compound & system & functional & remark & result \\
\hline
*CH$_3$CCH → *CH$_3$CC + *H on NiAl(100) (Al-terminated) & - & harmonic transition-state theory on r²SCAN+rVV10//rev-vdW-DF2 & the same calculation in rev-vdW-DF2 missed its lab check on barriers & log10 of the forward rate constant in s⁻¹ (200 °C) 1.9; log10 of the forward rate constant in s⁻¹ (300 °C) 3.9; log10 of the forward rate constant in s⁻¹ (400 °C) 5.3; log10 of the backward rate constant in s⁻¹ (300 °C, per site at unit coverages) 5.5; log10 of the reaction probability per collision from the gas (300 °C) 0.0 \\
second intermediate in the aqueous cleavage of the Ge-O bond of Ge(OH)F2-OSiH3 (a cluster model of SiGe's oxide) by HF with H3O⁺ & 3 further explicit waters, etchant at 1 mol/L, its parts already together, associative path; at this point: adduct & B3LYP-D4/C-PCM & - & Ge-O distance (bond to the leaving group) 1.844 Å \\